First-principles data

With GGA-PBEsol, we obtain for monoclinic zirconium titanium nitride (ZrTi2N3) [P2/m] (uniaxial strain ∥ [010]: +1.2%) a first-shell Ti bond distance (max.) of 2.209 Å and a mean lateral strain ε_lat of -0.307 %. Calculations on C54-TiSi2 (under biaxial strain of +2.4% in the (001) plane) with GGA-PBEsol yield a first-shell Ti bond distance (max.) of 2.812 Å and a relative change in the (001) interplanar spacing of -0.560 %.